Computed values

InGaO3 (R-3), -3% uniaxial strain along [11-20] by PBE => calculated band gap 1.50 eV [expt.: unstrained InGaO3 (β-Ga2O3 type, C2/m): band gap = 3.3 eV (approximate)]